Rb4I3Cl in Pm-3m | PBE+D3 | energy relative to the composition-weighted average of RbCl and RbI in their Fm-3m forms: 27.84 meV/atom